Computed values

Task: estimate the r2SCAN result for HfZr2Zn6 (P6/mmm).
Answer: elastic constant (C11) 228 GPa, elastic constant (C12) 56.2 GPa, elastic constant (C13) 82.6 GPa, elastic constant (C33) 162 GPa and elastic constant (C44) 83.3 GPa

Task: estimate the r2SCAN result for Pa3P4 (I-43d, cubic).
Answer: bulk modulus 134 GPa

Q: What does r2SCAN give for Ca3Pd2Si2 (Pbcm, orthorhombic)?
A: The volume is 21.6 Å³ per atom.

Q: What does r2SCAN give for PuOsB4 (Pbam, orthorhombic)?
A: The elastic constant (C44) is 195 GPa, the elastic constant (C55) is 215 GPa and the elastic constant (C66) is 219 GPa.

Q: What does r²SCAN with spin–orbit coupling give for CrAg7 (Fm-3m, cubic)?
A: The spin magnetisation is 0.38 T.

Task: estimate the r²SCAN shifted to the HSE06 gap with spin–orbit coupling result for BiO(NO3) (Pcca, orthorhombic).
Answer: refractive index at long wavelengths 2.16, electronic permittivity 4.67, refractive index at 589 nm 2.25, birefringence at long wavelengths 0.103, birefringence at 589 nm 0.115 and Abbe number 18

Q: What does r2SCAN give for PdPt9Al2 (P4/mmm, tetragonal)?
A: The nearest neighbours (Pt–Al) is 2.69 Å, the nearest neighbours (Pt–Pt) is 2.73 Å and the nearest neighbours (Pd–Pt) is 2.77 Å.

Q: What does r2SCAN give for SrGe(BO3)2 (R-3)?
A: The mean electron mass is 1.20 electron masses.

Task: estimate the r²SCAN+rVV10 result for La4As3Se (Pmmm, orthorhombic).
Answer: width of hyperbolic range 0.00 eV and mean interband ε2 from 800 to 2500 nm 0.81

Task: estimate the r2SCAN result for HfNiCu (Cmmm, orthorhombic).
Answer: quadrupole coupling size (Cu) 4.26 MHz and highest NQR line (Cu) 2.14 MHz

Task: estimate the r²SCAN+rVV10 result for Tl3YSb2Te6 (C2/m).
Answer: volume 33.7 Å³ per atom

Task: estimate the r2SCAN result for Ni2Pt (Cmcm, orthorhombic).
Answer: mean Bader basin volume (Ni) 10.3 Å³ and mean Bader basin volume (Pt) 16.5 Å³